Computed values

RPA@r²SCAN gives Cr5W4 (space group P-3m1) a ΔHf of 0.1 eV atom⁻¹. PBEsol predicts that TiRh4Zn2Ge (space group P4/mmm) ((001) plane strained biaxially by +2%) has a mean atomic volume of 14 Å³ per atom. r²SCAN+rVV10 gives Mo3NbSe8 (space group P-6m2) a D(E) averaged from about 0.4 eV below to about 0.4 eV above EF of 0.220 states/eV per atom. PET-OMAD-S+D3(BJ) (machine-learned potential) predicts that C3H9ISn (space group P2_1/m) (at 3 GPa) has a mean atomic volume of 10 Å³ per atom. vdW-DF-cx predicts that SnSe2 (space group R-3m) (uniaxially strained by +1% along [11-20]) (remark: doubtful: the gap is so narrow that the bands may be crossed or inverted) has a calculated Eg (direct) of 0.314 eV. Experimentally, unstrained SnSe2 (CdI2 type, P-3m1) has a smallest direct gap of 1.62 eV (single crystal, 300 K, forbidden direct transitions, optical absorption edge). HSE06 gives Cs2TiClBr5 (space group I4mm) a calculated band gap of 2.8 eV. SG4 predicts that Ni2Ge (space group P-62m) (biaxially strained by +2% in the (0001) plane, cell otherwise fixed) has a D(E) averaged from about 0.2 eV below to about 0.2 eV above EF of 0.426 states/eV per atom. HSE06 gives Al5Sb3Te3 (space group Pmm2) ((001) plane strained biaxially by +0.5%) a mean atomic volume of 31 Å³ per atom.